When Na2LiMoF6 (space group Fm-3m) is calculated with LDA (VWN) (remark: doubtful), the hole mass (harmonic mean over directions) is 5.680 m_e.

When Li₃ScBi₂ (space group P3̄m1, No. 164) (lattice fixed to that of Li₃TbBi₂) is calculated with DFT-r2SCAN, the lowest optical phonon at the zone centre (negative if imaginary) is 64.34 cm⁻¹.